Simulation summary

We ran r²SCAN on a Cu dopant on an Al site (Cu_Al) (site 2 of 2) in SrAl4O7 (strontium dialuminate) (C2/c, no. 15) (1 of 16 replaced) and found that its calculated widest gap near the Fermi level is 3.214 eV and its calculated gap between filled and empty levels is 0.788 eV. Measurements on SrAl4O7 (C2/c) find an optical gap of 5.11 eV (powder, doped with 15% Dy3+, combustion synthesis, UV absorption).

When a Mo dopant on a Sn site (Mo_Sn) in SnS2 (tin(IV) sulfide) (Fd-3m, no. 227) (1 of 16 replaced) is calculated with GGA-PBEsol, the net spin moment of the cell is 2 μB and the largest spin moment on one atom is 1.127 μB.

We ran HISS+SOC on the (010) face of K5AuCl4 (potassium gold chloride) (C2/m, no. 12) (thickness t = 4.4 Å) and found that its electron affinity is 1.28 eV.

When Au substituting for B in cubic BAs (F-43m) (1 in 27) is calculated with GGA-PBEsol (remark: doubtful), the net spin moment of the cell is 0.177 μB and the largest spin moment on one atom is 0.018 μB.

When the (10-10) surface of YIrBi (P-62m) (19.7 Å film) is calculated with r²SCAN+SOC, the density of states within about 0.2 eV of the Fermi level is 0.469 states/eV per atom.

We ran HSEsol on the (311) face of Ir2Si (iridium silicide) (Fm-3m, no. 225) (thickness t = 11.8 Å) and found that its work function is 4.86 eV.

We ran MACE-MPA-0+D3(BJ) (machine-learned potential) on a sheet of InAlCl6 (indium aluminum chloride) (C2, no. 5) (4L) and found that its cleavage energy is 0.21 J/m².

We ran r²SCAN on AgIn4 intermetallic (I4/mmm, no. 139) and found that its lattice constant a is 3.302 Å and its lattice constant c is 21.91 Å.

When GaSBr (Pmn21) is calculated with rVV10, the lowest optical phonon at the zone centre (negative if imaginary) is 43.83 cm⁻¹.

We ran HSE on the (100) face of LiEuO2 (lithium europium oxide) (Pnma, no. 62) (thickness t = 16.9 Å) (remark: doubtful) and found that its calculated band gap is 2.73 eV.

When CuSiO3 (copper metasilicate) (Pmma, no. 51) is calculated with OFR2 (remark: not the ground state), the largest spin moment on one atom is 0.654 μB.

We ran CAM-B3LYP on Ba3HfTi2O9 (P-3m1) and found that its calculated widest gap near the Fermi level is 6.796 eV and its calculated gap between filled and empty levels is 6.796 eV.

We ran r²SCAN-L on ZrNb2Pt intermetallic (Ama2, no. 40) and found that its volume is 18.3 Å³ per atom.

We ran DFT-LDA on a Sn dopant on an As site (Sn_As) in AsNbO4 (P-1, no. 2) (1 of 6 replaced) and found that its net spin moment of the cell is 1.001 μB and its largest spin moment on one atom is 0.342 μB.

When Mn2IrN (manganese iridium nitride) (P-6m2, no. 187) is calculated with GGA-PBEsol, the formation energy is -0.41 eV per atom.

We ran r²SCAN on the (10-10) face of Sc3Ru2Ir intermetallic (P-3m1, no. 164) (thickness t = 3.9 Å) and found that its surface energy is 2.03 J/m².